Computed values

compound  space group  case  functional  DOS near EF (about ±0.4 eV) [states/eV per atom]
Al4N2PAs  R3m  substitutional mercury impurity at the aluminum site (site 4 of 4), sublattice concentration 1/16  MS1  0.086
GaIn3PSb3  R3m  substitutional tellurium impurity at the phosphorus site, sublattice concentration 1/4  r2SCAN  0.132